Calculated properties

formula; symmetry; case; method; remark; result
LiRuNiGa; F-43m, #216; -; LDA; -; "density of states within about 0.2 eV of the Fermi energy 0.820 states/eV per atom; mean magnitude of the group velocity on the Fermi surface 3.769 10⁵ m/s; arithmetic mean of the Voigt and Reuss shear moduli 68.95 GPa; Hill-averaged Young's modulus 182.8 GPa; elastic stiffness constant C11 230.9 GPa; elastic stiffness constant C12 146.6 GPa"
Ba2CoLiN; P4/mmm, #123; -; PBEsol; -; "density of states within about 0.2 eV of the Fermi energy 0.558 states/eV per atom; arithmetic mean of the Voigt and Reuss shear moduli 26.95 GPa; Hill-averaged Young's modulus 68.66 GPa; elastic stiffness constant C11 91.39 GPa; elastic stiffness constant C12 12.04 GPa; elastic stiffness constant C13 15.50 GPa"
BiS; C2/m, #12; -; rev-vdW-DF2; -; "density of states within about 0.2 eV of the Fermi energy 0.199 states/eV per atom; mean magnitude of the group velocity on the Fermi surface 4.566 10⁵ m/s"
GeSnPAs; I212121; -; TASK; -; density of states within about 0.2 eV of the Fermi energy 0.186 states/eV per atom
MoTe2; -; two-dimensional structure, biaxial strain ε_∥ = +3.2%; rSCAN; doubtful: the average over energy may be far from the value at the Fermi level itself, and can even change the other way; density of states within about 0.2 eV of the Fermi energy 0.199 states/eV per atom
Fe3CoAl4; P4/mmm, #123; at 2 GPa; PBEsol; -; "density of states within about 0.2 eV of the Fermi energy 0.883 states/eV per atom; spin polarisation of the electronic states near the Fermi level -64.94 %; largest local spin magnetic moment μ_spin 0.709 μ_B; magnetocrystalline anisotropy per atom (positive favours an easy axis over an easy plane) -0.009 meV atom⁻¹; magnetocrystalline anisotropy energy density (positive for an easy axis) -0.122 MJ/m³; atomic orbital magnetic moment (most magnetic element) 0.037 μ_B"
Ti2Cu3; Cmcm, #63; -; mBEEF; -; "density of states within about 0.2 eV of the Fermi energy 0.556 states/eV per atom; spin polarisation of the electronic states near the Fermi level 17.93 %; largest local spin magnetic moment μ_spin 0.593 μ_B"
Hf2FeCu; P4/mmm, #123; -; r2SCAN-L; -; "density of states within about 0.2 eV of the Fermi energy 0.703 states/eV per atom; mean magnitude of the group velocity on the Fermi surface 3.232 10⁵ m/s"
CdAsI; P2_1/m, #11; +3% equibiaxial strain in (001), other strain components zero; LDA; -; "density of states within about 0.2 eV of the Fermi energy 0.197 states/eV per atom; strain energy 13.53 meV atom⁻¹; average in-plane stress (σ_xx + σ_yy)/2 (tensile > 0) 2.146 GPa"
CoPd2CuSn4; P3m1, #156; with the lattice vectors of CoAu2CuSn4; r2SCAN; -; density of states within about 0.2 eV of the Fermi energy 0.579 states/eV per atom
Al2W3; R-3m, #166; -; r2SCAN; -; density of states within about 0.2 eV of the Fermi energy 0.474 states/eV per atom
Al4BN4Sb; R3m; -; vdW-DF; -; density of states within about 0.2 eV of the Fermi energy 0.099 states/eV per atom
cubic Laves phase YNi2; -; -; PBEsol; -; density of states within about 0.2 eV of the Fermi energy 0.504 states/eV per atom
Ba2IrPtSe6; Fm-3m, #225; at 2 GPa; HSE06; -; density of states within about 0.2 eV of the Fermi energy 0.723 states/eV per atom
TiGe3; Cmcm, #63; -; SOGGA; -; density of states within about 0.2 eV of the Fermi energy 0.395 states/eV per atom
InNi2Al; P4/mmm; -; r2SCAN+rVV10; -; "density of states within about 0.2 eV of the Fermi energy 0.439 states/eV per atom; mean magnitude of the group velocity on the Fermi surface 6.514 10⁵ m/s"
NbNi; Pmma, #51; -; vdW-DF-C09; -; "density of states within about 0.2 eV of the Fermi energy 1.109 states/eV per atom; mean magnitude of the group velocity on the Fermi surface 2.954 10⁵ m/s"
Mo4CuGeC2; P-6m2, #187; with the lattice vectors of Mo4AuGeC2; HSE06; -; density of states within about 0.2 eV of the Fermi energy 0.399 states/eV per atom
SrCa6; R-3; -; PBEsol; -; density of states within about 0.2 eV of the Fermi energy 1.575 states/eV per atom
BaLaTi2S5; P4/mmm, #123; -; HSEsol; -; density of states within about 0.2 eV of the Fermi energy 0.241 states/eV per atom
HfNi2Zn; P4/mmm, #123; -; rVV10; -; "density of states within about 0.2 eV of the Fermi energy 0.656 states/eV per atom; mean magnitude of the group velocity on the Fermi surface 4.002 10⁵ m/s; arithmetic mean of the Voigt and Reuss shear moduli 49.03 GPa; Hill-averaged Young's modulus 131.6 GPa; elastic stiffness constant C11 177.5 GPa; elastic stiffness constant C12 118.4 GPa"
NbVBr6; Fm-3m, #225; at 1 GPa; TM; -; "density of states within about 0.2 eV of the Fermi energy 0.573 states/eV per atom; spin polarisation of the electronic states near the Fermi level -77.91 %; largest local spin magnetic moment μ_spin 2.441 μ_B"
Hf2W; C2/m, #12; -; HSE06; -; density of states within about 0.2 eV of the Fermi energy 0.578 states/eV per atom
SrRhIrGe2; I-4m2, #119; ε_biax = +1.5% in the (110) plane; PBEsol; -; "density of states within about 0.2 eV of the Fermi energy 0.283 states/eV per atom; strain energy 5.191 meV atom⁻¹; average in-plane stress (σ_xx + σ_yy)/2 (tensile > 0) 3.003 GPa"
Nb3C4; Immm, #71; with the lattice vectors of Nb3B4; PBEsol; -; "density of states within about 0.2 eV of the Fermi energy 0.409 states/eV per atom; arithmetic mean of the Voigt and Reuss shear moduli 117.1 GPa; Hill-averaged Young's modulus 307.4 GPa; Poisson's ratio (Hill) 0.313; aggregate compressional wave velocity V_P 7.552 km s⁻¹; speed of sound (shear waves, polycrystal) 3.943 km s⁻¹"
PtSn4; Ccce, #68; shear strain of +0.75% between the [010] and [001] directions; PBEsol; -; "density of states within about 0.2 eV of the Fermi energy 0.315 states/eV per atom; strain energy 0.092 meV atom⁻¹; shear stress σ_s 0.140 GPa"
RePt3O6; Cmmm, #65; with the lattice vectors of MnPt3O6; r2SCAN; -; density of states within about 0.2 eV of the Fermi energy 0.493 states/eV per atom
Ir2AlGa; Fm-3m; -; r2SCAN; doubtful: the average over energy may be far from the value at the Fermi level itself, and can even change the other way; "density of states within about 0.2 eV of the Fermi energy 0.391 states/eV per atom; mean magnitude of the group velocity on the Fermi surface 3.673 10⁵ m/s"
RuCu4Au4; I4/mmm, #139; -; r2SCAN; -; "density of states within about 0.2 eV of the Fermi energy 0.564 states/eV per atom; spin polarisation of the electronic states near the Fermi level -46.26 %; largest local spin magnetic moment μ_spin 1.331 μ_B"
Hf5Os4Co; P4/mmm, #123; ε_biax = -1.5% in the (001) plane; HSE06; doubtful; density of states within about 0.2 eV of the Fermi energy 0.214 states/eV per atom
CaRu2S5O; Cm, #8; ε = +2% along [100], all other strain components zero; PBEsol; -; "density of states within about 0.2 eV of the Fermi energy 0.386 states/eV per atom; strain energy 2.735 meV atom⁻¹; uniaxial tensile stress (negative in compression) 2.828 GPa"
Ag3Pd5; Cm, #8; -; rev-vdW-DF2; -; density of states within about 0.2 eV of the Fermi energy 0.934 states/eV per atom